Calculated properties

- amorphous Ga-Zn oxide (Ga:Zn = 1:2), O atom (bonded to 2 Ga and 1 Zn; 2.95 Å from the defect) at an O vacancy holding two H (charge +2; as one H on metal and a hydroxyl; the missing O was bonded to 1 Ga and 3 Zn; nearest metals Ga at 1.7 Å, Zn at 2.1 Å, Zn at 2.3 Å, Zn at 2.9 Å and Ga at 3.4 Å): DFT-r2SCAN (remark: such values missed their lab check; a learned potential made the glass) ¹⁷O quadrupolar coupling constant C_Q 4.27 MHz, asymmetry ηQ of the quadrupole coupling tensor 0.52
- monoclinic ZrO₂ (P2₁/c), nitrogen substitutional on oxygen, on the O site with 3 Zr neighbours at a mean 2.09 Å, net spin 0 μB at charge +3 and 1 μB at charge +2, in a metastable form at charge +3: DFT-r2SCAN (remark: one charge is never the lowest (negative U); a lower electronic state was found; the host itself traps this carrier about as well; this method missed its lab check) (3+/2+) triple donor level above the valence band 0.02 eV, (3+/2+) triple donor level below the conduction band 4.14 eV